Calculated properties

When manganese at an interstitial site in tetragonal ZrSiO4 (zirconium(IV) silicate) in No. 141 is calculated with HSE06 (remark: a lower state may be missing; this method missed its lab check on levels), the emission linewidth at room temperature for hole capture by the +1 charge state is 0.65 eV.